Computed values

r²SCAN+rVV10//rev-vdW-DF2 run on CH3N(CH)CH2CH(CH3)O* → CH3N(C)CH2CH(CH3)O* + H* on Ni(111) (remark: not checked against measurements) finished: reaction energy (each species adsorbed separately) = -0.73 eV
r²SCAN+rVV10 run on bare W(110) slab, reaction Ru(tmm)(CO)3 → C7H5O3Ru* + H* (by C-H scission; Ru(tmm)(CO)3 = tricarbonyl(trimethylenemethane)ruthenium) at a full inhibitor layer of aniline (bound by aniline → C6H6N* + ½ H2; 2.0 per nm²), less one molecule per cell,, 1.48 nm² cell finished: Bader charge of the reacting C atom at the transition state = -0.60 e, Bader charge of the reacting H atom at the transition state = -0.17 e
DD-RSH-CAM run on ZrO2 (Pca21), N on O's site, on the 4a site with 3 Zr + 1 O neighbours at a mean 2.23 Å (remark: a charge may not be stable; this method missed its lab check) finished: transition level above valence band (+3/+2) = 2.35 eV, transition level below conduction band (+3/+2) = 4.12 eV, transition level above valence band (+2/+1) = 2.52 eV, transition level below conduction band (+2/+1) = 3.95 eV, transition level above valence band (+1/0) = 2.65 eV, transition level below conduction band (+1/0) = 3.82 eV
detailed balance with unit sticking on optB88-vdW//rev-vdW-DF2 run on Al(CH3)2Br_ads on molybdenum (321) (remark: the same calculation in rev-vdW-DF2 missed its lab check on binding energies; some starts fell apart, so it may be short-lived) finished: log10 of the desorption rate constant in s⁻¹ (200 °C) = -10.8, log10 of the desorption rate constant in s⁻¹ (300 °C) = -5.6, log10 of the desorption rate constant in s⁻¹ (400 °C) = -2.1
RPBE ΔSCF on r²SCAN+rVV10 geometries run on bare NiSi(010), in the setting Pnma, whose b is the shortest axis, surface Si atom (bonded to 4 Ni and Si, and to C of the adsorbate; 0.1 Å above the adsorbate-free surface's top heavy atom) beside intact adsorbed hexafluoroacetylacetone (enol), coverage 0.89 per nm² (remark: its lab check passed, but had no case like this; the thin slab distorts; the surface is metastable, as it has a lower form) finished: core-level Si 2p3/2 binding energy (from the Fermi level, calibrated to one measured line) = 99.60 eV, core-level Si 2p3/2 binding-energy shift (relative to the substrate's own line) = -0.08 eV
HSE06-D3//r²SCAN+rVV10 run on MoO2Cl2 precursor or reactant on an unpassivated monoclinic WO3(001) surface, coverage 0.92 per nm², intact (remark: not checked against measurements) finished: adsorption energy (negative if bound) = -1.00 eV
RPBE + transition-state theory with r²SCAN vibrations run on ZrSi2 (#63), zirconium–silicon divacancy (remark: the same calculation in r2SCAN missed its lab check on diffusion in compounds; a lower path may exist) finished: log10 of the defect's own diffusion coefficient in cm²/s at 300 °C (along c) = -19.5
HSE06 ΔSCF on r²SCAN geometries run on amorphous indium gallium zinc oxide with an atomic ratio of In:Ga:Zn = 4:2:3, O atom (neighbours Zn at 1.89 Å (which has 4 O), Zn at 1.94 Å (4 O), In at 2.02 Å (6 O); 3.25 Å from the defect) at an O vacancy holding one H (charge -1; as H on metal; the missing O was bonded to 2 In and 1 Ga; nearest metals Ga at 1.7 Å, In at 2.1 Å, Zn at 2.7 Å, In at 3.4 Å and Zn at 3.5 Å) (remark: not checked against measurements; a learned potential made the glass; it may ionize in a larger cell; metals trap two of the electrons, and in HSE06 such forms are almost never as stable as charge +1; includes a lasting rearrangement of the glass; without the cell's charged background, about 0.2 eV higher per unit of positive charge) finished: core-level O 1s binding-energy shift (relative to its element's mean in the defect-free film) = -1.31 eV
ωB97M(2)//PBE0-D3(BJ) run on gas-phase reaction MnCp(CO)2(py) → MnCp(CO)2 + pyridine, py: pyridine (remark: this method missed its lab check; far from the other functionals; a ground state's spin is unsure) finished: bond dissociation enthalpy at 298 K = 219.4 kJ/mol
LAK on r²SCAN geometries run on amorphous InGaZnO4 cooled from the melt at 3 K/ps, In atom (neighbours O at 2.01, 2.03, 2.05 and 2.14 Å; nearest metal Zn at 2.86 Å; 2.47 Å from the defect) at an O vacancy (charge +2; the missing O was bonded to 1 In, 1 Ga and 2 Zn; nearest metals Zn at 2.1 Å, Zn at 2.3 Å, In at 2.5 Å, Zn at 3.0 Å and Ga at 3.1 Å) (remark: such values missed their lab check, which had only other elements; a learned potential made the glass; includes a lasting rearrangement of the glass) finished: quadrupole coupling C_Q of ¹¹⁵In = 262 MHz, field-gradient asymmetry η = 0.53
HSE06 ΔSCF on r²SCAN geometries run on amorphous indium gallium zinc oxide with an atomic ratio of In:Ga:Zn = 3:1:2, O atom (neighbours Ga at 1.89 Å (which has 4 O), Zn at 2.06 Å (6 O), Ga at 2.12 Å (5 O), In at 2.14 Å (5 O)), defect-free, quenched sample 6 (remark: not checked against measurements; a learned potential made the glass) finished: core-level O 1s binding-energy shift (relative to its element's mean in the defect-free film) = 0.02 eV
r2SCAN run on Cu2O (#224), Ni substitutional on Cu finished: Bader charge of the Ni atom (defect charge 0) = 0.53 e, Bader charge of the Ni atom (defect charge -1) = 0.29 e
detailed balance with unit sticking on rev-vdW-DF2 run on SiF4 on the Co/Si-terminated (100) surface of CoSi (remark: this method missed its lab check on binding energies) finished: log10 of the desorption rate constant in s⁻¹ (200 °C) = 12.8, log10 of the desorption rate constant in s⁻¹ (300 °C) = 13.1, log10 of the desorption rate constant in s⁻¹ (400 °C) = 13.2
r²SCAN+rVV10 run on single Co adatom on free-standing graphene with a divacancy whose reconstruction gives three five-membered and three seven-membered rings, at the transition state for passing through (remark: the spin state depends on the k-mesh) finished: Hirshfeld moment of Co = 0.13 μB, net spin moment = 0.96 μB
B3LYP-D4/C-PCM with no outer waters run on aqueous species Al(C6H5O3)(H2O)4²⁺, octahedral, singlet, ligand bound by 1 carbonyl O and 1 phenolic O; ligand, in any protonation state: maltolate finished: O-H bond length of the most positive H = 0.973 Å, zero-point energy = 539.3 kJ/mol, coordination number of Al = 6
HSE06 on r²SCAN geometries run on amorphous indium gallium zinc oxide with an atomic ratio of In:Ga:Zn = 1:3:6, O atom (neighbours Ga at 1.88 Å (which has 3 O), Zn at 2.00 Å (4 O), Zn at 2.07 Å (5 O), Zn at 2.16 Å (4 O); 3.02 Å from the defect) at an O vacancy (charge +1; the missing O was bonded to 2 Ga and 1 Zn; nearest metals Ga at 1.7 Å, Ga at 1.8 Å, Zn at 2.6 Å, Zn at 3.2 Å and Ga at 3.3 Å) (remark: not checked against measurements; a learned potential made the glass; this form is never the stable one in HSE06) finished: isotropic ¹⁷O hyperfine coupling = -21.6 MHz, principal ¹⁷O hyperfine value (smallest in size) = -10.4 MHz, principal ¹⁷O hyperfine value (middle in size) = -10.6 MHz, principal ¹⁷O hyperfine value (largest in size) = -43.8 MHz
LAK on r²SCAN geometries run on amorphous indium gallium zinc oxide with an atomic ratio of In:Ga:Zn = 5:1:6, In atom (bonded to 6 O at 2.08 to 2.44 Å), defect-free, quenched sample 1 (remark: such values missed their lab check, which had only other elements; a learned potential made the glass) finished: quadrupole coupling C_Q of ¹¹⁵In = -203 MHz
PBEsol ΔSCF on r²SCAN geometries run on monoclinic HfO2, Si substitutional on Hf next to a Sn substitutional on Hf, charge -2, atom: Si with 4 O at 1.63 to 1.71 Å, part of the defect (remark: such values missed their lab check; the frozen core may make Si's shifts 10 to 20% too large) finished: core-level Si 2p binding-energy shift (relative to Si on Hf's site at charge 0) = -0.63 eV
PBE0-D3(BJ) run on gas-phase reaction HfBr(OMe)3 → HfBr(OMe)2 + OMe (remark: not checked against measurements) finished: bond dissociation enthalpy at 298 K = 472.9 kJ/mol, reaction entropy at 298 K and 1 bar = 181 J/(mol K)
rev-vdW-DF2 run on reaction Ru(acac)2(CO)2(g) + 1/2 Si2H6(g) → RuSi(s) + 2 CH3CHO(g) + 2 C2H4(g) + 4 CO(g) + 1/2 H2(g), acac: acetylacetonate (remark: this method missed its lab check, putting depositions too far uphill) finished: electronic reaction energy = 4.96 eV, reaction free energy with each gas at 1 bar (200 °C) = -0.72 eV, reaction free energy with each gas at 1 bar (300 °C) = -1.81 eV, reaction free energy with each gas at 1 bar (400 °C) = -2.88 eV
ωB97M-V/C-PCM//B3LYP-D4 run on aqueous cleavage of the Si-N bond of Si(OPO(OH)2)(OH)2-NHSiH3 (a cluster model of nitride in phosphoric acid) by HF with H3O⁺, 3 further explicit waters, etchant at 1 mol/L, its parts already together, associative path (remark: this method missed its lab check) finished: Gibbs energy of the reactant complex relative to the separated reactants (25 °C) = 3.4 kJ/mol, Gibbs energy of the first transition state relative to the separated reactants (Si-F forms and H transfer, 25 °C) = 0.9 kJ/mol, Gibbs energy of the intermediate relative to the separated reactants (adduct, 25 °C) = -45.6 kJ/mol, Gibbs energy of the second transition state relative to the separated reactants (Si-N breaks, 25 °C) = -27.9 kJ/mol, Gibbs energy of the product complex relative to the separated reactants (25 °C) = -99.9 kJ/mol
HSE06 run on complex of one oxygen vacancy and 2 hydrogen atoms near the a-Al2O3/a-In3GaZn2O8 interface, 5.2 Å into the amorphous Al2O3 from interface 1 (remark: one site in one model) finished: net spin moment (charge state 0) = 0.00 μB
HISS run on zircon-type HfSiO4, O vacancy defect, net spin 0 μB at charge 0 and 1 μB at charge -1 (remark: one charge is never the lowest (negative U); such values missed their lab check) finished: vertical photoionization energy (electron release from charge -1) = 2.80 eV, vertical emission energy if radiative (hole capture at charge -1) = 5.41 eV, vertical photoionization energy (hole release from charge 0) = 8.17 eV
PBE0-D3(BJ)//ωB97X-D3(BJ) run on the gas-phase dissociation Si(CF3)Cl3 → SiCl3 + CF3 (remark: not checked against measurements) finished: bond dissociation energy at 0 K = 3.37 eV
LAK ΔSCF on r²SCAN geometries run on amorphous ZrO2 film with TiN(001) top and bottom electrodes and 5.2 × 10¹⁴ cm⁻² of extra oxygen, O atom (bonded to 2 Zr at 1.91 to 2.00 Å with an angle of 160°; 4.3 Å into the amorphous ZrO2 from the electrode's outer plane) in a stack (remark: atoms' shifts narrowly missed their lab check; one small model of the interface; the shift's zero is unsure by a few tenths of an eV) finished: core-level O 1s binding-energy shift (relative to the mean line 3 to 5.5 Å from the metal in the amorphous ZrO2) = -0.43 eV
ωB97X-D3(BJ) run on reactant complex for gas-phase oxidative addition of HI to Ru(C6H6) to give RuH(C6H6)I, triplet finished: I-H distance (bond that the reaction breaks) = 1.62 Å, I-H Mayer bond order (bond that the reaction breaks) = 0.93, Ru-I distance (bond that the reaction forms) = 2.62 Å, Ru-I Mayer bond order (bond that the reaction forms) = 0.58, Ru-H distance (bond that the reaction forms) = 3.51 Å, Ru-H Mayer bond order (bond that the reaction forms) = 0.03
r²SCAN+rVV10//rev-vdW-DF2 run on surface reaction SiClN(C(CH3)(NCH(CH3)2))(CH(CH3)2)(ads) → iPr-amd(ads) + SiCl(ads) on CoSi2(111) with Si termination, iPr-amd: N,N'-diisopropylacetamidinate (remark: the same calculation in rev-vdW-DF2 missed its lab check) finished: activation barrier from the adsorbed reactant = 1.22 eV
RPBE//rev-vdW-DF2 run on elementary step *CH → *C + *H on Ir(111) in the presence of 7.8 preadsorbed CH per nm², 1.03 nm² cell (remark: not checked against measurements) finished: reaction energy (each species adsorbed separately) = 0.97 eV
r²SCAN on r²SCAN+rVV10 geometries run on Cu(111) (clean surface), I atom (bonded to 3 Cu of the surface; one of 4 alike) of reacted SnI4 (split into I2Sn (on Cu) and 2 × I (on Cu)), coverage 1.14 per nm² (remark: other products may be lower) finished: Bader charge of I (ground state) = -0.35 e, Bader charge of I (with the core hole, counting its charge) = 0.03 e, adsorbate's gain of Bader electrons with the core hole (which overstates the charge transfer) = 0.76, range of the initial-state I 3d5/2 shifts over the like atoms (highest less lowest) = 0.21 eV
CCSD(T)//ωB97X-D3(BJ) run on gas-phase ion-pair formation e⁻ + HfCpCl2 → HfCpCl⁺ + Cl⁻ + e⁻ (remark: not checked against measurements) finished: thermochemical threshold energy at 0 K = 8.24 eV
r2SCAN run on IrO2 (#136), F at an interstitial site, under 1 bar each of HF and H2, if no compound forms (remark: not checked against measurements) finished: log10 of the solubility in F atoms per host atom (100 °C) = -67.7, log10 of the solubility in F atoms per host atom (400 °C) = -39.7, log10 of the solubility in F atoms per host atom (800 °C) = -26.6
ωB97X-D3(BJ) run on gaseous RuF3(NH2)⁻, quartet, anion of: amidotrifluororuthenium finished: largest F-Ru-N angle = 179 degrees